Calculated properties

Crystal & Space group & System & Functional & Remark & Result \\
\hline
Ba2La4Sb3O2 & I4/mmm & - & WC & - & formation enthalpy -1.83 eV per atom \\
CuSO3 & C2/m & - & TM & - & max. atomic spin moment m$_s$ 0.550 Bohr magnetons \\
Ga$_3$Ni$_{12}$V & P4/mmm, #123 & nickel-site zinc (site 2 of 5), 8.33% Zn & MVS & - & DOS within ~0.4 eV of E$_F$ 0.569 states/eV per atom; net spin magnetic moment per cell 0.015 Bohr magnetons; max. atomic spin moment m$_s$ 0.135 Bohr magnetons \\
Cd5SeTe4 & I-4m2 & P substituting for Te (site 2 of 2), 1 in 12 & PBEsol & doubtful: it relaxed to a cell whose proportions differ from the given one's by over 8% & ΔE$_{sub}$ 1.51 eV \\